{"compound": "V2MoSi", "space_group": "Ama2, no. 40", "method": "r2SCAN+D3(BJ)", "remark": "doubtful: it includes the strain energy of another functional's geometry", "E_form [eV per atom]": -0.55}
{"compound": "La4CoNi3O10", "space_group": "P-1, no. 2", "method": "GGA-PBEsol", "E_form [eV per atom]": -2.26}
{"compound": "BaSrSi", "space_group": "Pnma, no. 62", "method": "DFT-LDA", "remark": "doubtful: it includes the strain energy of another functional's geometry", "E_form [eV per atom]": -0.49}
{"compound": "ThCr2Si2-type RbCo2Se2", "space_group": "I4/mmm, no. 139", "method": "r2SCAN+rVV10", "E_form [eV per atom]": -0.61}
{"compound": "CaMg2CdTeSe3", "space_group": "Immm, no. 71", "method": "GGA-PBEsol", "E_form [eV per atom]": -1.09}
{"compound": "Pd2PtB2", "space_group": "C2, no. 5", "method": "MS-B86bl", "E_form [eV per atom]": -0.21}
{"compound": "NbSn2S6", "space_group": "P-31m, no. 162", "system": "two-dimensional structure, 1L", "method": "mBEEF", "remark": "doubtful: it includes the strain energy of another functional's geometry", "E_form [eV per atom]": -0.57}
{"compound": "HfTiNbSn", "space_group": "P4mm, no. 99", "method": "HSE", "remark": "doubtful: it includes the strain energy of another functional's geometry", "E_form [eV per atom]": -0.29}